First-principles data

## OH-terminated amorphous SiO₂ (4.1 OH nm⁻²), reaction O-[C2H6ClSi]* + HfCl4 → O-HfCl3* + [C2H6ClSi]Cl at a full inhibitor layer of dichlorodimethylsilane (bound by SiMe2Cl2 + H* → SiC2H6Cl* + HCl; 2.8 per nm²), surface cell area 1.45 nm², p = 10 Pa
transition-state theory on HSE06-D3(BJ)//r²SCAN+rVV10 results
remark: not checked against measurements; one patch of a glass that a learned potential made; the slab has a lower form; with estimated vibrations
log10 of the site-normalised net rate (s⁻¹) at 150 °C, parallel reactions not considered: -17.4
log10 of the site-normalised net rate (s⁻¹) at 250 °C, parallel reactions not considered: -14.3
log10 of the site-normalised net rate (s⁻¹) at 350 °C, parallel reactions not considered: -12.1